{"formula": "GaN (P63mc) with Te on 1.39% of the N sites (6.1×10²⁰ cm⁻³)", "case": "periodic array of neutral dopants, at the undoped r2SCAN lattice, no spin-orbit coupling", "xc": "LAK on r²SCAN geometries", "remark": "not checked against measurements", "band velocity relative to the undoped band's (corrected for the array's band folding, at the Fermi surface)": 0.99, "spectral weight kept by the unfolded band (at the Fermi surface) [%]": 94, "share of the band on Te (at the Fermi surface) [%]": 0.5, "share of the band on the replaced atom before doping (at the Fermi surface) [%]": 0.9}
{"formula": "2H-MoS2 (space group P63/mmc) with Nb replacing 2% of the Mo atoms (3.7×10²⁰ cm⁻³)", "case": "non-SOC calculation, bulk layered phase, ordered array of charge-neutral dopants, undoped lattice constants from r2SCAN+rVV10", "xc": "LAK on r²SCAN+rVV10 geometries", "remark": "not checked against measurements", "band velocity relative to the undoped band's (corrected for the array's band folding, at the Fermi surface)": 0.98, "spectral weight kept by the unfolded band (at the Fermi surface) [%]": 88, "share of the band on Nb (at the Fermi surface) [%]": 3.3, "share of the band on the replaced atom before doping (at the Fermi surface) [%]": 1.4}